The recoil ejection of HF from the surface of rearranged form of amorphous HfO2 with F, then modified (added HF: 5.0 per nm²) (single 1.587 eV recoil event, entire HF fragment knocked perpendicularly away from the surface, initially held by 1 F–Hf bond with its F atom 2.49 Å lower than the highest atom, lateral cell area 1.19 nm², 0 K) was studied in r2SCAN molecular dynamics (remark: may be off, as the trajectory didn't conserve energy well; a learned potential made the glass), where its local moment μ(HF) (within atomic spheres, t = 13.3 fs) equals 0.00 μB, its local moment μ(HF) (within atomic spheres, t = 28.3 fs) equals 0.00 μB, its local moment μ(HF) (within atomic spheres, t = 46.3 fs) equals 0.00 μB, its local moment μ(HF) (within atomic spheres, t = 64.3 fs) equals 0.00 μB, its local moment μ(HF) (within atomic spheres, t = 85.3 fs) equals 0.00 μB and its local moment μ(HF) (within atomic spheres, t = 109.3 fs) equals 0.00 μB.